The (10-10) surface of Pt2PdTe6 in P-31m (12.1 Å film) was studied in r2SCAN, where its surface formation energy equals 0.78 J/m^2.
Within SevenNet-l3i5+D3(BJ) (machine-learned potential), Cuᵢ⁰ in KCuS in P6₃/mmc (vs. pure elements, 24 atoms/cell) is found to have an energy of formation of 2.25 eV.
The (11-20) surface of BaCaF2 in R-3m (10.9 Å film) was studied in HSEsol, where its calculated band-gap energy equals 0.00 eV.
Co2Pd5Ni4 in P2/m was studied in PBEsol, where its lattice parameter a equals 6.591 Å, its b lattice parameter equals 2.603 Å and its lattice constant c equals 8.137 Å.